A S atom occupying a N lattice site (site 2 of 2) in Ti8CN3 (Cmmm, orthorhombic) (1 in every 6 substituted) was studied in MACE-MPA-0 (machine-learned potential), where its energy of substitution equals 1.9 eV. A Sb atom occupying a Te lattice site (site 2 of 2) in TeSe (C2, monoclinic) (1 in every 18 substituted) was studied in DFT (PBE), where its calculated ε(lowest unoccupied) − ε(highest occupied) equals 0.000 eV. Within DFT (PBE), a Co atom occupying a Ru lattice site (next to 1 Ge, 6 Ru and 6 Si) in ordered RuGe0.25Si0.75 (R3, rhombohedral) (1 in every 16 substituted) is found to have a net μ_spin per cell of 1 μ_B and a highest spin moment of any atom of 0.772 μ_B. Within HSE06@PBE, Ga3PAs2 (Imm2, orthorhombic) is found to have a calculated minimum direct band gap of 1.333 eV. ordered GaAs0.6Sb0.4 (010) (Cm, monoclinic) (thickness t = 4.2 Å) was studied in DFT (PBE), where its EA equals 3.8 eV. Within DFT (r2SCAN), SrAlSnH (P3m1, trigonal) is found to have a unit-cell edge length a of 4.494 Å and a c of 5.117 Å. A neutral missing Mn atom in CaMnSi (P4/nmm, tetragonal) (simulation box of 24 atoms) was studied in vdW-DF2, where its density of states within about 0.4 eV of the Fermi energy equals 0.724 states/eV per atom, its spin polarization around the Fermi energy equals -2.39 %, its net μ_spin per cell equals 10.44 μ_B and its highest spin moment of any atom equals 2.125 μ_B. Within DFT (PBE), TaNbTiN3 (P-6m2, hexagonal) is found to have a unit-cell edge length a of 2.968 Å and a c of 16.33 Å. ordered LuAl0.75Ga0.25O3 (R3, rhombohedral) was studied in PBE+D3(BJ), where its electron band mass equals 0.41 m₀. A neutral missing Ti atom (site 2 of 2) in ordered Ti2In0.5Al0.5C (P-6m2, hexagonal) (32 atoms per supercell, pure elements as reference) was studied in RPBE (remark: doubtful: it includes the strain energy of another functional's geometry), where its energy of formation equals 4.9 eV. Within SCAN, a sheet of ordered Sb2Se1.5Te1.5 (C2/m, monoclinic) (2 layers thick) is found to have an ionization energy of 5.0 eV. The (11-20) surface of Ga2NAs (P3m1) (7.1 Å film) was studied in PBEsol+D3(BJ), where its calculated bandgap equals 0.6 eV. Within DFT (LDA), a N atom occupying an O lattice site (next to 2 Mg and 2 Ti) in MgZrTiO5 (Amm2, orthorhombic) (10% N doping) is found to have a calculated widest band gap in the vicinity of the Fermi level of 1.663 eV and a calculated ε(lowest unoccupied) − ε(highest occupied) of 0.099 eV. TiWO4 (100) (I-4m2, tetragonal) (thickness t = 3.9 Å) was studied in r²SCAN+SOC, where its density of states within about 0.2 eV of the Fermi energy equals 0.351 states/eV per atom. Within hybrid DFT (HSE06), BiSbSTe2 (R3m, rhombohedral) is found to have a calculated bandgap of 0.8 eV. 2H-Si0.5Ge0.5 (11-20) (film thickness: 3.9 Å, termination: H) was studied in DFT (PBEsol), where its slab thickness between the outermost non-H nuclei equals 1.918 Å and its d_min (non-H atoms only) equals 2.382 Å. Within DFT (r2SCAN), a Ga atom occupying a Cu lattice site in CuCo2S4 (I4_1/amd, tetragonal) (1 in every 4 substituted) is found to have a density of states within about 0.4 eV of the Fermi energy of 0.283 states/eV per atom. Within DFT (PBE), a neutral missing Cd atom (next to 4 Te) in Cd3SeTe2 (P6_3mc, hexagonal) (simulation box of 36 atoms) is found to have a mean outward NN displacement Δr around the defect of -0.278 Å and a max. displacement of host atoms of 0.289 Å. Within DFT (LDA), Ge substituting for In (next to 1 Ga and 3 S) in In3GaSe2S2 (P3m1) (16.7% Ge) (remark: doubtful) is found to have a net μ_spin per cell of 0.268 μ_B and a highest spin moment of any atom of 0.067 μ_B. Within DFT (PBEsol), In8Al4P10SbAs (Cm, monoclinic) is found to have a directionally averaged hole effective mass (harmonic mean) of 0.189 m₀ and a ΔE_mix vs. Pm In4Al2P5As and Pm In4Al2P5Sb of 1.058 meV/atom. Within DFT (r2SCAN), HfNi2Sb (P6_3/mmc, hexagonal) is found to have a density of states within about 0.2 eV of the Fermi energy of 0.657 states/eV per atom. Within PBE+D3(BJ), a sheet of Sb2Te3 (R-3m) (3 layers) is found to have a calculated bandgap of 0.3 eV. As measured, bulk Sb2Te3 (tetradymite, R-3m) has a band gap of 0.3 eV (298 K). Within DFT (PBE), Ge3C (11-20) (R3m, rhombohedral) (thickness t = 7.3 Å) is found to have a surface energy γ of 0.6 J m-2. Within DFT (LDA), zinc blende HgSe (110) (thickness t = 8.7 Å) is found to have an EA of 5.0 eV. Co3Pt2Ni3 (Pmmm, orthorhombic) was studied in MACE-MPA-0 (machine-learned potential), where its compression modulus equals 214 GPa. Within r²SCAN+D3(BJ)-ATM, Hf3CN2 (C2/c, monoclinic) (remark: doubtful) is found to have a density of states within about 0.4 eV of the Fermi energy of 0.213 states/eV per atom. Within DFT (r2SCAN), the (100) surface of InAl2Sb3 (I-4m2) (11.1 Å film) is found to have a surface energy γ of 0.6 J m-2. Within HSE06@PBE, a sheet of WMo2S4Se2 (Cm) (1 layer) is found to have an ionization energy of 5.7 eV. Within EAM (force field), Fe3Co2Ni (Cmmm, orthorhombic) (remark: doubtful: it relaxed to a cell whose proportions differ from the given one's by over 8%) is found to have a mean atomic volume of 11 Å³/atom. Within MACE-MPA-0 (machine-learned potential), a Zn atom occupying an Al lattice site in ordered WAl0.5Ga0.5B (C2, monoclinic) (1 in every 5 substituted) is found to have an energy of substitution of 0.4 eV. Within PBE+D3(BJ), a sheet of SbVN2Cl2 (R3m, rhombohedral) (1-layer) is found to have a total magnetic moment per atom of 0.0 Bohr magnetons per atom. Within DFT (LDA), a neutral missing Cl atom in beta-ZrNCl (24 atoms per supercell, pure elements as reference) (remark: doubtful: it includes the strain energy of another functional's geometry) is found to have an energy of formation of 3.8 eV.